First-principles data

Q: What does r2SCAN give for RbPt2Ge2(001) (#139)?
A: The surface formation energy is 0.3 J m⁻².

Q: What does HSE (25% exact exchange in Si, 33% in Ge) defect energies with mass action give for Ga-doped Ge with a doping level of 10^19.63 cm⁻³ and a growth temperature of 900 °C (remark: in holes, at the solubility limit)?
A: The doping limit in cm⁻³ (log10) is 20.72.

Task: estimate the r2SCAN result for Ca4LaO5 (#87).
Answer: volume 15 Å³ per atom

Q: What does r2SCAN+rVV10 give for La2GeI2 (#156)?
A: The magnetic moment per atom is 0.0 μB/atom.

Q: What does r2SCAN give for KNbB2O6 (#9)?
A: The formation energy per atom is -2.7 eV per atom.

Q: What does r2SCAN give for cubic double perovskite strontium aluminum niobate?
A: The formation energy per atom is -3.3 eV per atom.

Q: What does r2SCAN give for NaLiPtSn(110) (#216)?
A: The WF is 3.3 eV.

Task: estimate the r2SCAN result for NbNi6Al (#225).
Answer: formation energy per atom -0.3 eV per atom